Task: estimate the LDA result for Cd6Se5S in P31m (remark: doubtful: it includes the strain energy of another functional's geometry).
Answer: E_form -0.55 eV atom⁻¹

Task: estimate the PET-OMat-S+D3(BJ) (machine-learned potential) result for Sb₄Se₃Te₃ in C2/m, no. 12.
Answer: E_form -0.20 eV atom⁻¹

Task: estimate the PBE result for B2 iron rhodium (remark: doubtful: it includes the strain energy of another functional's geometry).
Answer: E_form -0.02 eV atom⁻¹

Task: estimate the PET-OMAD-S (machine-learned potential) result for Li₂Sn₅ in P4/mbm, no. 127.
Answer: E_form -0.24 eV atom⁻¹